{"formula": "Bi3AsSe3", "sg": "No. 160", "xc": "PBE0@PBE", "computed smallest direct gap [eV]": 2.751}